Simulation summary

crystal; symmetry; theory; E_f [eV per atom]; lab value
Cd3Hg2Au2Rh2; Cmmm; DFT-PBEsol; -0.07; -
MoTeSe; C2/m; r2SCAN+rVV10; -0.51; -
In2BiO3F3; P2/c; r2SCAN+rVV10; -2.21; -
SmRh4B4; P42/nmc; DFT (r2SCAN); -0.63; -
PbO2 (lead(IV) oxide); P63mc; r2SCAN+rVV10; -0.88; PbO2 (tetragonal, P42/mnm): formation enthalpy -277 kJ/mol
CuMnVO4; Cmcm; DFT (r2SCAN); -1.99; -
TcTa11Ge24; C222; DFT (r2SCAN); -0.18; -
Cd8CuAg15Ge8Se32; P-4; HSEsol; -0.39; -